According to DFT-r2SCAN, crystalline RuTi on amorphous HfO2 with 4.5 O/nm² between them (remark: a learned potential made the glass) has a work function of the metal surface exposed by separating the interface of 4.341 eV and a work of separation W_sep without relaxation of 3.442 J m-2.
At the DFT-r2SCAN level, the largely disordered YZr–a-ZrO2 interface, interfacial oxygen 4.5 nm⁻² (remark: a learned potential made the glass) shows a work function of the metal surface exposed by separating the interface of 3.005 eV.
At the DFT-r2SCAN level, the largely disordered PdY–a-HfSiO4 interface, interfacial oxygen 7 nm⁻² (remark: a learned potential made the glass) shows a work function of the metal surface exposed by separating the interface of 2.947 eV.
According to DFT-r2SCAN, the crystalline Ti3Mo–a-Al2O3 interface (remark: a learned potential made the glass) has a work function of the metal surface exposed by separating the interface of 4.141 eV and a work of separation W_sep without relaxation of 4.071 J m-2.
At the DFT-r2SCAN level, the crystalline Zr3WN4–a-Al2O3 interface, interfacial oxygen 2 nm⁻² (remark: a learned potential made the glass) shows a work function of the metal surface exposed by separating the interface of 4.413 eV and a work of separation W_sep without relaxation of 3.226 J m-2.
According to DFT-r2SCAN, Cu3W on amorphous ZrO2 (remark: a learned potential made the glass) has a work function of the metal surface exposed by separating the interface of 4.157 eV and a work of separation W_sep without relaxation of 1.450 J m-2.
According to DFT-r2SCAN, the crystalline WZn–a-Al2O3 interface, interfacial oxygen 2 nm⁻² (remark: a learned potential made the glass) has a work function of the metal surface exposed by separating the interface of 5.067 eV and a work of separation W_sep without relaxation of 2.188 J m-2.
At the DFT-r2SCAN level, crystalline TaZrC2 on amorphous HfO2 (remark: a learned potential made the glass) shows a work function of the metal surface exposed by separating the interface of 3.255 eV and a work of separation W_sep without relaxation of 1.835 J m-2.
At the DFT-r2SCAN level, the In3Ir–a-Al2O3 interface (remark: a learned potential made the glass) shows a work function of the metal surface exposed by separating the interface of 4.014 eV and a work of separation W_sep without relaxation of 0.484 J m-2.
At the DFT-r2SCAN level, the largely disordered AuTl–a-HfO2 interface, interfacial oxygen 7 nm⁻² (remark: a learned potential made the glass) shows a work function of the metal surface exposed by separating the interface of 4.432 eV.
According to DFT-r2SCAN, the crystalline MoWN2–a-Al2O3 interface, interfacial oxygen 7 nm⁻² (remark: a learned potential made the glass) has a work function of the metal surface exposed by separating the interface of 6.084 eV.
At the DFT-r2SCAN level, the crystalline Ti3AlN4–a-HfSiO4 interface, interfacial oxygen 2 nm⁻² (remark: a learned potential made the glass) shows a work function of the metal surface exposed by separating the interface of 4.490 eV and a work of separation W_sep without relaxation of 2.390 J m-2.
At the DFT-r2SCAN level, the crystalline Ir3Al–a-HfSiO4 interface, interfacial oxygen 4.5 nm⁻² (remark: a learned potential made the glass) shows a work function of the metal surface exposed by separating the interface of 5.214 eV and a work of separation W_sep without relaxation of 1.656 J m-2.
According to DFT-r2SCAN, the Al3Ta–a-Al2O3 interface (remark: a learned potential made the glass) has a work function of the metal surface exposed by separating the interface of 4.211 eV and a work of separation W_sep without relaxation of 1.604 J m-2.
At the DFT-r2SCAN level, crystalline Be on amorphous HfO2 with 7 O/nm² between them (remark: a learned potential made the glass) shows a work function of the metal surface exposed by separating the interface of 3.814 eV and a work of separation W_sep without relaxation of 3.643 J m-2.
At the DFT-r2SCAN level, the crystalline Nb3TiC4–a-HfO2 interface, interfacial oxygen 4.5 nm⁻² (remark: a learned potential made the glass) shows a work function of the metal surface exposed by separating the interface of 5.217 eV.
According to DFT-r2SCAN, Pd3Tl on amorphous Al2O3 (remark: a learned potential made the glass) has a work function of the metal surface exposed by separating the interface of 4.324 eV and a work of separation W_sep without relaxation of 0.610 J m-2.
According to DFT-r2SCAN, the crystalline Cr3Ni–a-ZrO2 interface, interfacial oxygen 2 nm⁻² (remark: a learned potential made the glass) has a work function of the metal surface exposed by separating the interface of 4.646 eV and a work of separation W_sep without relaxation of 3.233 J m-2.
According to DFT-r2SCAN, crystalline Nb on amorphous ZrO2 with 7 O/nm² between them (remark: a learned potential made the glass) has a work function of the metal surface exposed by separating the interface of 5.100 eV and a work of separation W_sep without relaxation of 2.864 J m-2.
According to DFT-r2SCAN, the crystalline V3TaC4–a-HfO2 interface, interfacial oxygen 2 nm⁻² (remark: a learned potential made the glass) has a work function of the metal surface exposed by separating the interface of 5.295 eV and a work of separation W_sep without relaxation of 2.480 J m-2.
At the DFT-r2SCAN level, the Ti3Nb–a-Al2O3 interface (remark: a learned potential made the glass) shows a work function of the metal surface exposed by separating the interface of 3.707 eV and a work of separation W_sep without relaxation of 3.615 J m-2.
According to DFT-r2SCAN, the crystalline Ta3MoN4–a-ZrO2 interface, interfacial oxygen 4.5 nm⁻² (remark: a learned potential made the glass) has a work function of the metal surface exposed by separating the interface of 6.229 eV.
According to DFT-r2SCAN, the crystalline Zr3HfC4–a-Al2O3 interface, interfacial oxygen 7 nm⁻² (remark: a learned potential made the glass) has a work function of the metal surface exposed by separating the interface of 4.609 eV.
According to DFT-r2SCAN, the crystalline Mo3WN4–a-Al2O3 interface, interfacial oxygen 4.5 nm⁻² (remark: a learned potential made the glass) has a work function of the metal surface exposed by separating the interface of 5.578 eV.
According to DFT-r2SCAN, crystalline NiW on amorphous Al2O3 with 4.5 O/nm² between them (remark: a learned potential made the glass) has a work function of the metal surface exposed by separating the interface of 5.166 eV and a work of separation W_sep without relaxation of 2.184 J m-2.
At the DFT-r2SCAN level, largely disordered ScZn on amorphous HfO2 with 4.5 O/nm² between them (remark: a learned potential made the glass) shows a work function of the metal surface exposed by separating the interface of 3.527 eV.
According to DFT-r2SCAN, the crystalline Au3Ru–a-Al2O3 interface, interfacial oxygen 2 nm⁻² (remark: a learned potential made the glass) has a work function of the metal surface exposed by separating the interface of 5.581 eV and a work of separation W_sep without relaxation of 1.277 J m-2.
According to DFT-r2SCAN, crystalline Ta3AlN4 on amorphous Al2O3 with 7 O/nm² between them (remark: a learned potential made the glass) has a work function of the metal surface exposed by separating the interface of 5.756 eV.
At the DFT-r2SCAN level, the largely disordered BaRu–a-ZrO2 interface, interfacial oxygen 2 nm⁻² (remark: a learned potential made the glass) shows a work function of the metal surface exposed by separating the interface of 2.540 eV and a work of separation W_sep without relaxation of 3.137 J m-2.
At the DFT-r2SCAN level, the W3Pd–a-Al2O3 interface (remark: a learned potential made the glass) shows a work function of the metal surface exposed by separating the interface of 4.319 eV and a work of separation W_sep without relaxation of 1.795 J m-2.
At the DFT-r2SCAN level, largely disordered MgRe on amorphous HfO2 (remark: a learned potential made the glass) shows a work function of the metal surface exposed by separating the interface of 3.713 eV and a work of separation W_sep without relaxation of 3.379 J m-2.
At the DFT-r2SCAN level, the crystalline WYC2–a-HfO2 interface, interfacial oxygen 4.5 nm⁻² (remark: a learned potential made the glass) shows a work function of the metal surface exposed by separating the interface of 3.579 eV.